First-principles data

Compound & Space group & Method & Remark & Energy relative to the composition-weighted average of RbSc$_5$Te$_8$ and RbSc$_5$Se$_8$ in their C2/m forms [meV/atom] \\
\hline
Sc$_5$RbTe$_7$Se & Cm & DFT (LDA) & doubtful: it includes the strain energy of another functional's geometry & -3.592 \\